Computed values

Calculations on a P–vacancy defect pair (P_Si–Vac_Si) in 4H-silicon carbide (#186) (4H polytype, charge 0, spin 3/2, on the hexagonal site of Si and the quasi-cubic site of Si, about Cs symmetry, nucleus: C with 3 Si at 1.84 Å, 3.38 Å from the atom with the most spin, mean of 2 alike) with r2SCAN on HSE06 geometries (remark: in a test radical the isotropic part was over 25% off the all-electron value) yield a ¹³C isotropic hyperfine parameter a_iso of 57.5 MHz and an axial component b of the carbon-13 hyperfine tensor (A∥ = a + 2b) of 19.3 MHz.

With scalar-relativistic r2SCAN, we obtain for an isolated pair of neutral Cl and Ge atoms (lowest electronic state found, classical scattering by the repulsive part of the potential, Cl striking Ge at rest, by laboratory energy) (remark: not checked against measurements) a nuclear contribution to the stopping cross section at 149 eV of 231 eV Å², a nuclear contribution to the stopping cross section at 446 eV of 399 eV Å², a nuclear contribution to the stopping cross section at 1488 eV of 676 eV Å² and a nuclear contribution to the stopping cross section at 4464 eV of 973 eV Å².

Calculations on the second transition state in the aqueous cleavage of the Si-N bond of Si(NHSiH3)F2-NHSiH3 (a cluster model of silicon nitride) by water (3 further explicit waters, in pure water, associative path; at this point: H transfer) with ωB97M-V/SMD//B3LYP-D4 yield a Wiberg bond order (WBO) of the silicon–nitrogen bond to the leaving group of 0.72, an IAO partial charge of the central Si of 1.88 e and an IAO atomic charge on the departing N atom of -1.17 e.

Calculations on InP (F-43m) with Bi on 6.25% of the P sites (1.2×10²¹ cm⁻³) (periodic array of neutral dopants, at the undoped r2SCAN+rVV10 lattice, no spin-orbit coupling) with HSE06 on r2SCAN geometries (remark: not checked against measurements) yield a doping-induced shift of the lowest sublevel of the split valence band edge of -0.692 eV, a spectral weight of the lowest VBM-derived level of 13 %, an energy of the second-lowest VBM-derived level in the doped crystal relative to the undoped VBM of 0.207 eV and a Bloch spectral weight of the second level of the split VBM in order of increasing energy of 85 %.

With optB88-vdW//rev-vdW-DF2, we obtain for the CH3NH adsorbate on a Sc/Si-terminated ScSi(010) slab (bulk axes c < a < b) (remark: the same calculation in rev-vdW-DF2 missed its lab check) a formation energy taking CH4(g), NH3(g) and H2(g) as reference states of -0.44 eV.

Calculations on an H atom (neighbours Ga at 1.60 Å (which has 3 O), Ga at 1.98 Å (3 O); nearest O at 2.47 and 2.55 Å; H at 2.03 Å) at an O vacancy holding two H (charge 0; as two H on metals; the missing O was bonded to 3 Ga; nearest metals Ga at 1.8 Å, Ga at 2.0 Å, Ga at 2.4 Å, Ga at 2.8 Å and Zn at 3.2 Å) in amorphous phase of In-Ga-Zn-O with 1:4:1 cation stoichiometry with r2SCAN (remark: such values missed their lab check, which had only other elements; a learned potential made the glass) yield a ²H quadrupolar coupling constant (C_Q) of 0.071 MHz and an electric field gradient asymmetry parameter of 0.33.

With HSE06, we obtain for a Ru substitutional on Zr in monoclinic zirconia (#14) (net spin 0 μB at charge -2 and 1 μB at charge -3) (remark: a lower electronic state was found; one charge is never the lowest (negative U); one vibration describes it poorly; from an extrapolated curve; such barriers missed their lab check, and real ones can be far lower) a Marcus barrier for electron capture in charge state -2 of 0.39 eV.

Calculations on SiH3SiH2(a) → SiH3(a) + SiH2(a), NiSi(111), Ni/Si termination with optB88-vdW//rev-vdW-DF2 (remark: the same calculation in rev-vdW-DF2 missed its lab check; the saddle has no imaginary mode on a rigid slab; an earlier saddle may be higher) yield an activation energy from the adsorbed reactant of 0.29 eV.

Calculations on an O atom (bonded to 2 In and 2 Ga; 3.97 Å from the defect) at an O vacancy (charge +2; the missing O was bonded to 3 In; nearest metals In at 2.3 Å, In at 2.5 Å, In at 2.7 Å, In at 3.2 Å and Ga at 3.5 Å) in amorphous InGaZnO4 (cooled at 270 K/ps) with HSE06 on r2SCAN geometries (remark: such values missed their lab check; a learned potential made the glass) yield an electric quadrupole coupling constant C_Q of the O-17 nucleus of -3.30 MHz.

Calculations on the reaction BuCCH → C6H9* + H* (by C-H scission, opening one of the surface's Si-O bonds; BuCCH = 1-hexyne) on amorphous SiO2 with 4.1 OH/nm² (1.45 nm² cell, gas at 10 Pa) with transition-state theory on optB88-vdW//r2SCAN+rVV10 (remark: r2SCAN+rVV10 missed its lab check on sticking probabilities; a higher saddle may lie on the way; one patch of a glass that a learned potential made; the slab has a lower form; with estimated vibrations) yield a log10[k(250 °C)/s⁻¹] for the adsorbed precursor state reacting of -8.3.

Calculations on one Nb atom on free-standing monolayer 1H-TaS2 with two S vacancies, one in each face and as close as they can be with rev-vdW-DF2 (remark: the same calculation in r2SCAN+rVV10 missed its lab check; a lower state that displaces an atom of the sheet isn't counted) yield a binding strength at the deepest site, measured from the isolated atom (positive if bound) of 6.86 eV, a relative energy of the deepest site (zero: Nb atom in its bulk) of 0.49 eV and an energy of the lowest-energy site referenced to the adatom on the pristine sheet of 0.02 eV.

With ωB97M-V//PBE0-D3(BJ), we obtain for the gas-phase reaction B2H6 → 2 BH3 (remark: not checked against measurements) a ΔH_diss at 298 K of 165.6 kJ mol⁻¹, a reaction Gibbs energy, ΔrG, at T = 298 K and p = 1 bar of 123 kJ mol⁻¹, a reaction Gibbs energy, ΔrG, at T = 500 K and p = 1 bar of 93 kJ mol⁻¹ and a reaction Gibbs energy, ΔrG, at T = 700 K and p = 1 bar of 63 kJ mol⁻¹.